Y2ScIr2 [P4/mbm]; r2SCAN; average net Bader charge per Y atom 1.61 e; average net Bader charge per Sc atom 1.12 e; average net Bader charge per Ir atom -2.17 e
Zn8Fe4Sc [I4/mmm]; r2SCAN; average net Bader charge per Sc atom 1.59 e; average net Bader charge per Fe atom -0.08 e; average net Bader charge per Zn atom -0.16 e